First-principles data

CuSeO4 (P-1) by r2SCAN+U+rVV10 → volume per atom 11.7 Å³ per atom
Ni₂CuP₂ (Cmcm) by DFT-r2SCAN → calculated bandgap 0.00 eV
Th4Co17Ir3 (P-62m) by DFT-r2SCAN → bulk modulus B 165 GPa
rubidium ditungstate (P1̄) by DFT-r2SCAN → magnetization M 0.00 μB per atom
Ca₄MgIr₂ICl (I4/mcm) by DFT-r2SCAN → E_form -0.99 eV atom⁻¹
lead metaborate (R3c) by DFT-r2SCAN (remark: with spin-orbit coupling) → energy relative to the most stable decomposition products 46 meV/atom
Ti8O15 (P-1) by DFT-r2SCAN → mass density 4.28 g/cm³, energy relative to the most stable decomposition products 3 meV/atom, atomisation energy per atom 6.76 eV atom⁻¹, DOS at EF 0.24 per eV per atom
Nb₂S(010) slab (Fmm2) by r2SCAN+D4 → workfunction 5.33 eV
MgMn₂O₃(011̄2) slab (P3̄m1) by r2SCAN+U → E_surf 0.87 J/m²
Na₃Ba₂Th₃F₁₈(001) slab (Cm) by r2SCAN+rVV10 → E_surf 0.56 J/m²
Ba2SrTeO6 (R-3) by DFT-r2SCAN → E_form -2.56 eV atom⁻¹
LiGeO₂F (Pnma) by r2SCAN+rVV10 → E_form -2.34 eV atom⁻¹
Cu2NiAl (I4/mmm) by DFT-PBEsol → modulus of rigidity (G) 56 GPa, E-modulus 151 GPa
W₂₆C₂₇ (P6̄m2) by DFT-r2SCAN → mass density 15.13 g/cm³, energy relative to the most stable decomposition products 116 meV/atom, atomisation energy per atom 7.85 eV atom⁻¹, DOS at EF 0.19 per eV per atom
olivine-type calcium thiosilicate by an estimate of Ce³⁺'s light (r2SCAN+U ΔSCF and a learned potential's force constants) → estimated Ce³⁺ Stokes shift 0.30 eV, estimated bandwidth of each component of the Ce³⁺ emission doublet at 300 K 215 meV
ZrMo3Te6I2 (Cmcm) by r2SCAN+rVV10 → E_form -0.42 eV atom⁻¹
half-Heusler NbCoGe by DFT-r2SCAN → volume per atom 15.2 Å³ per atom
La₃Bi₅O₁₂ (I4̄3m) by DD-RSH-CAM with spin-orbit coupling → calculated bandgap difference (lowest direct − fundamental, DD-RSH-CAM) 0.01 eV
TaW₁₇TcS₃₅ (Cm) by r2SCAN+rVV10 → largest atom-resolved magnetic moment 2.97 μB, μ0M 0.00 T, energy change from FM to the most stable non-FM ordering -5 meV per magnetic atom
Li47MoO24 (Pm) by DFT-r2SCAN → E_form -1.79 eV atom⁻¹
LiLa3Mg2Ag3As6 (Cm) by DFT-r2SCAN → mass density 5.85 g/cm³, energy relative to the most stable decomposition products 41 meV/atom, atomisation energy per atom 3.82 eV atom⁻¹, DOS at EF 0.37 per eV per atom
SnSbSe₂S₂ (P3̄m1) by r2SCAN+rVV10 → bulk modulus B 34 GPa
SrHfO3 (Pnma) by r2SCAN, at 300 K with vibrations → V(300 K) from r2SCAN with phonon contributions 13.79 Å³ per atom
Nb₆Hg₂Zn (I4/mmm) by r2SCAN+rVV10 → mass density 10.48 g/cm³, energy relative to the most stable decomposition products 72 meV/atom, atomisation energy per atom 4.84 eV atom⁻¹, DOS at EF 0.56 per eV per atom